DFT results

Calculations on ordered Ba0.5Sr0.5AlNbO5 in C2, no. 5 with HSE yield an energy of mixing from SrAlNbO5 and BaAlNbO5 in the C2/c structure of -0.533 meV/atom.